crystal & space group & functional & estimated depth of the Ce³⁺ 5d level below the conduction band edge [eV] \\
\hline
Sr3SiO5 & P4/ncc & r²SCAN+U, at the ground state's structure & 1.21 \\
LiGdSi2N4 & Pca21 & r²SCAN+U, at the ground state's structure & 0.73 \\
rhombohedral LaAlB$_{2}$O$_{6}$ & R$\bar{3}$, #148 & r²SCAN+U, at the ground state's structure & 0.99 \\
CaLu2O4 & Pnma & PBEsol, at the ground state's structure & 0.73 \\
La12Sc8Al11BO48 & I-4 & r²SCAN+U, at the ground state's structure & 0.33 \\
cubic Sr$_{3}$PI$_{3}$ & I4$_{1}$32, #214 & r²SCAN+U, at the ground state's structure & 0.54 \\
LaOBr & P4/nmm & PBEsol, at the ground state's structure & 0.27 \\
rhombohedral Sr$_{6}$YAlB$_{6}$O$_{18}$ & R$\bar{3}$, #148 & r²SCAN+U, at the ground state's structure & 1.27 \\
monoclinic lithium yttrium iodide (Li$_{3}$YI$_{6}$) & C2, #5 & r²SCAN+U, at the ground state's structure & 0.91 \\
triclinic La$_{5}$CaSi$_{12}$ON$_{21}$ & P1, #1 & r²SCAN+U, at the ground state's structure & 0.53 \\
La2SiO3S2 & I4/m & r²SCAN+U, at the ground state's structure & 0.27 \\
BaMgSiO4 & P63 & r²SCAN+U, at the ground state's structure & 0.90 \\